Simulation summary

| formula | space group | system | functional | remark | result | measured |
|---|---|---|---|---|---|---|
| AgSn | R3̄m, No. 166 | - | revTPSS | - | density of states within about 0.2 eV of the Fermi level 0.320 states/eV per atom; mean Fermi velocity 12.99 10⁵ m/s; energy relative to the CsCl type structure -46.05 meV/atom | - |
| BaMg₂LaNi | P4/mmm, No. 123 | - | AM05 | - | density of states within about 0.2 eV of the Fermi level 0.608 states/eV per atom | - |
| V₄C₂SnPb | P6̄m2, No. 187 | - | SCAN | doubtful: the average over energy may be far from the value at the Fermi level itself, and can even change the other way | density of states within about 0.2 eV of the Fermi level 0.574 states/eV per atom | - |
| WCu₅ | Amm2, No. 38 | biaxially strained by -4.5% in the (100) plane, cell otherwise fixed | EV93 | - | density of states within about 0.2 eV of the Fermi level 0.491 states/eV per atom | - |
| CoCuSb | F4̄3m, No. 216 | - | optPBE-vdW | - | density of states within about 0.2 eV of the Fermi level 0.973 states/eV per atom; mean Fermi velocity 4.242 10⁵ m/s; elastic constant C11 98.46 GPa; elastic constant C12 104.0 GPa; elastic constant C44 15.71 GPa | - |
| CrS | P6₃/mmc, No. 194 | biaxially strained by +2.4% in the (0001) plane | PBEsol+SOC | - | density of states within about 0.2 eV of the Fermi level 0.766 states/eV per atom; largest spin moment on one atom 2.422 μB; largest orbital moment on one atom, in size 0.017 μB | unstrained CrS (C2/c): ordered moment 3.4 μB (for Cr, 77 K) |
| MoRh₆Ga | P4/mmm, No. 123 | - | r2SCAN | - | density of states within about 0.2 eV of the Fermi level 0.609 states/eV per atom | - |
| Ca₄Ag₃Ge | R3̄m, No. 166 | - | PBEsol | - | density of states within about 0.2 eV of the Fermi level 0.425 states/eV per atom | - |
| Co₂PtPd | Pmmm, No. 47 | - | AM05 | - | density of states within about 0.2 eV of the Fermi level 1.209 states/eV per atom; mean Fermi velocity 3.003 10⁵ m/s; spin polarisation near the Fermi level -70.45 %; largest spin moment on one atom 1.816 μB | - |
| Lu₂IrCo | P4/mmm, No. 123 | P = 2.5 GPa | r2SCAN | - | density of states within about 0.2 eV of the Fermi level 0.356 states/eV per atom; mean Fermi velocity 6.131 10⁵ m/s; spin polarisation near the Fermi level 4.35 %; largest spin moment on one atom 1.288 μB | - |
| Cu₂HgGeSe₃Te | Cm, No. 8 | [010] axis strained uniaxially by +2.4% | PBEsol | - | density of states within about 0.2 eV of the Fermi level 0.081 states/eV per atom; energy relative to the unstrained cell 2.490 meV/atom; uniaxial stress, positive in tension 1.364 GPa | - |
| LaCr₂Si₂ | I4/mmm, No. 139 | [110] axis strained uniaxially by -0.8% | r2SCAN | - | density of states within about 0.2 eV of the Fermi level 0.450 states/eV per atom; largest spin moment on one atom 3.445 μB; energy relative to the unstrained cell 0.601 meV/atom; uniaxial stress, positive in tension -1.277 GPa | - |
| Cr₃Ge | Fm3̄m, No. 225 | biaxially strained by -0.5% in the (111) plane | r2SCAN | - | density of states within about 0.2 eV of the Fermi level 0.626 states/eV per atom; mean Fermi velocity 2.395 10⁵ m/s; spin polarisation near the Fermi level -98.36 %; largest spin moment on one atom 2.813 μB; orbital moment of the most magnetic element -0.003 μB; energy relative to the unstrained cell 0.473 meV/atom | - |
| PdIn | Pm-3m | - | LDA | - | density of states within about 0.2 eV of the Fermi level 0.377 states/eV per atom; mean Fermi velocity 9.341 10⁵ m/s | - |
| MnTe2 | P63mc | - | MS-B86bl | - | density of states within about 0.2 eV of the Fermi level 0.423 states/eV per atom; spin polarisation near the Fermi level 66.98 %; largest spin moment on one atom 3.509 μB | MnTe2 (pyrite, Pa-3): ordered moment 5 μB (for Mn) |
| NiCu₅ | Cmmm, No. 65 | P = 5 GPa | PBEsol | - | density of states within about 0.2 eV of the Fermi level 0.377 states/eV per atom | - |